Crystal  Symmetry  Theory  V/N [Å³/atom]
monoclinic KLiCdS2  C2/m  r2SCAN+rVV10  24.4
tetragonal SrPt2In7  I4/mmm  r2SCAN  24.6